Calculated properties

With r²SCAN, we obtain for In5GaAlAsSb6 [Cm] a highest phonon frequency at q = 0 for the cell used in the calculation of 307.3 cm^-1 and an alloy formation enthalpy from the Imm2 parent compounds Ga$_6$AlAsSb$_6$ and In$_6$AlAsSb$_6$ of 2.929 meV atom⁻¹.
With PET-MAD-S 1.6 (machine-learned potential), we obtain for FrCsAgScCl$_6$ [F-43m, no. 216] an E$_f$ of -2.12 eV/atom.
With PET-OMat-S (machine-learned potential), we obtain for ZnAlSbTe [R3m, no. 160] (+2% uniaxial strain along [1-100]) an energy relative to the unstrained structure of 2.500 meV atom⁻¹ and a stress along the uniaxial loading direction (positive for tension) of 1.317 GPa.
With ωB97X, we obtain for SrAl$_2$Te$_4$ [I422, no. 97] a theoretical band gap of 6.29 eV.